compound  system  theory  remark  result
adsorbed layer of C atoms on Mo(111)  in-plane cell area 1.2 nm²  rev-vdW-DF2  the surface itself rearranges  average formation energy per adsorbed species at 5.8 per square nanometre, relative to CH4 and H2 in the gas phase 0.96 eV; average formation energy per adsorbed species at 7.5 per square nanometre, relative to CH4 and H2 in the gas phase 0.94 eV; average formation energy per adsorbed species at 8.3 per square nanometre, relative to CH4 and H2 in the gas phase 0.99 eV
CHC adlayer on Si-terminated MnP-type RhSi(011) (b < a < c)  in-plane cell area 1.58 nm²  r²SCAN+rVV10//rev-vdW-DF2  not checked against measurements; the surface itself rearranges; lies above a mixture of thinner and denser layers in rev-vdW-DF2  average formation energy per adsorbed species at 5.1 per square nanometre, relative to CH4 and H2 in the gas phase 4.02 eV; average formation energy per adsorbed species at 7.6 per square nanometre, relative to CH4 and H2 in the gas phase 4.21 eV